DFT results

Crystal & Space group & Functional & Magnetization M [Bohr magnetons per atom] \\
\hline
ZrNH & R-3m, no. 166 & DFT (r2SCAN) & 0.00 \\
CuKO & I4/mmm, no. 139 & hybrid DFT (HSE06) & 0.00 \\
Sn2Bi2Te5 & P3m1, no. 156 & r2SCAN+rVV10 & 0.00 \\
ZrLu2O3F4 & Cm, no. 8 & DFT (r2SCAN) & 0.00 \\